Computed values

Compound, Symmetry, Case, Method, Remark, Result, measured
Ta2HfSi6, C222, -, GGA-PBE, -, density of states N(E) averaged over approximately EF ± 0.2 eV 0.209 states/eV per atom, -
PbZnSSe, P3m1, -, mBJ, -, reciprocal of the direction-averaged inverse hole effective mass 0.605 m0, -
ordered Zr0.75Hf0.25O2, P-4m2, +3% biaxial strain in the (110) plane, GGA-PBEsol, -, strain energy 23.45 meV/atom; mean in-plane stress σ∥ (positive = tensile) 10.62 GPa, -
KAs4O6I, P6/mmm, "+1.5% biaxial strain in the (0001) plane, other dimensions held", GGA-PBE, -, reciprocal of the direction-averaged inverse hole effective mass 1.186 m0; strain energy 4.233 meV/atom; mean in-plane stress σ∥ (positive = tensile) 2.385 GPa, -
CrFeO3, R32, +2.25% biaxial strain in the (11-20) plane, PET-OMat-S (machine-learned potential), -, average volume per atom 11 Å³/atom, -
cubic perovskite cesium cadmium tribromide, -, on the lattice of CsGeBr3, LDA, -, CBM effective mass 0.14 m0, -
Cu2CdSnO4, P312, -, GGA-PBEsol, -, density of states N(E) averaged over approximately EF ± 0.4 eV 0.170 states/eV per atom, -
Y3Sc2Al3N8, Cm, -, GGA-PBEsol, -, CBM effective mass 0.28 m0, -
PdFeGaAl, P4mm, -, SevenNet-l3i5 (machine-learned potential), -, ΔEf -0.5 eV per atom, -
lithium hydrogen fluoride, R-3m, -, PET-MAD-S 1.6+D3(BJ) (machine-learned potential), -, ΔEf -2.5 eV per atom, formation enthalpy = -945.3 kJ/mol (298 K)
Os3NiSb3As5, Pm, -1% biaxial strain in the (001) plane, GGA-PBE, -, maximum distance from As to its first-shell neighbors 2.668 angstrom; strain along the (001) plane normal 0.476 %, -
defect chalcopyrite mercury gallium sulfide, -, -, GGA-PBE, without LO-TO splitting, highest optical phonon frequency at Γ 340 cm-1, -
SrSbO3, Pm-3m, -, LDA, -, density of states N(E) averaged over approximately EF ± 0.2 eV 0.146 states/eV per atom, -
Ti2SnCN2, P3m1, -, MACE-MPA-0 (machine-learned potential), -, ΔEf -0.6 eV per atom, -
PtPdSi, F-43m, -, PW91, -, average volume per atom 16 Å³/atom, -
B4N3P, R-3m, -, GFN1-xTB (tight binding), -, average volume per atom 11 Å³/atom, -
La3Si2, P4/mbm, -2.4% biaxial strain in the (001) plane, r²SCAN, -, density of states N(E) averaged over approximately EF ± 0.2 eV 0.986 states/eV per atom; strain energy 13.69 meV/atom; mean in-plane stress σ∥ (positive = tensile) -3.247 GPa, -
CoCuAl, F-43m, -, GGA-PBEsol, -, wavenumber of the lowest-lying optical phonon at the Brillouin zone centre (negative if imaginary) 216.4 cm-1, -
TaTi2S4Se2, P-3m1, -, optB88-vdW, doubtful: it includes the strain energy of another functional's geometry, ΔEf -1.4 eV per atom, -
Mo6Co8Ni8Ge7, Fm-3m, -, GGA-PBE, -, average volume per atom 13 Å³/atom, -
WS2, -, sheet, HSE, -, valence band maximum below the vacuum level 6.1 eV, -
ordered BaZr0.5Ti0.5O3, I4mm, on the lattice of Pb2ZrTiO6, r²SCAN, -, "average nearest-neighbor distance 2.159 angstrom; ⟨dNN⟩ (Ba site, 8-fold coordination) 2.861 angstrom", -
HfVO4, R-3m, -, vdW-DF, doubtful: it includes the strain energy of another functional's geometry, ΔEf -2.9 eV per atom, -
HfZr2Ni3Al3, Amm2, "+2.25% biaxial strain in the (001) plane, other dimensions held", MACE-MPA-0 (machine-learned potential), -, strain energy 14.65 meV/atom; mean in-plane stress σ∥ (positive = tensile) 6.162 GPa, -